Task: estimate the r²SCAN+rVV10 result for NaBiCl4 in P21212.
Answer: orientation-averaged dn/dp 27.08 10⁻³ per GPa, maximum stress-optic coefficient 38.4 per TPa, largest longitudinal-mode acousto-optic figure of merit 33.04 10⁻¹⁵ s³/kg and largest Brillouin scattering figure of merit n⁷p²/ρv 438 10⁻⁹ m² s/kg

Q: What does r²SCAN+rVV10 give for Cs2Te3 in Cmc21?
A: The orientation-averaged dn/dp is 281.15 10⁻³ per GPa, the maximum stress-optic coefficient is 307.1 per TPa, the largest longitudinal-mode acousto-optic figure of merit is 3165.87 10⁻¹⁵ s³/kg and the largest Brillouin scattering figure of merit n⁷p²/ρv is 34043.7 10⁻⁹ m² s/kg.